DFT results

According to GGA-PBEsol, a freestanding sheet of GeSb2Te4 (-1% in-plane uniaxial strain perpendicular to the shortest lattice vector) (remark: doubtful) has an electron affinity of 4.13 eV.
According to HSE06, a freestanding sheet of WSeTe (remark: doubtful) has an electron affinity of 3.68 eV.
At the LDA level, a freestanding sheet of ordered Mo0.75W0.25S2 (+3.2% equibiaxial in-plane strain) shows an electron affinity of 4.77 eV.
According to MS2, a freestanding sheet of GeSe (+0.75% equibiaxial in-plane strain) has an electron affinity of 3.38 eV.
According to PBEsol+D3, a freestanding sheet of Sb2Te3 has an electron affinity of 4.31 eV.
According to GGA-PBE, a freestanding sheet of As2Te3 has an electron affinity of 4.21 eV.
According to rSCAN, a sheet of PtSSe (remark: doubtful) has an electron affinity of 4.98 eV.
At the HSE06@PBE level, a freestanding sheet of Zn2PBr (remark: doubtful) shows an electron affinity of 3.60 eV.
According to PBEsol+D3, a sheet of In2SeS (+2% uniaxial strain in its plane, at right angles to a shortest lattice vector) has an electron affinity of 4.41 eV.
At the LDA level, a sheet of BiSbSe3 shows an electron affinity of 5.22 eV.
According to HSE06@PBE, a freestanding sheet of ordered WS1.5Se0.5 (remark: doubtful) has an electron affinity of 3.09 eV.
According to GGA-PBEsol, a freestanding sheet of InBiSe3 (+2.4% in-plane uniaxial strain perpendicular to the shortest lattice vector) has an electron affinity of 4.96 eV.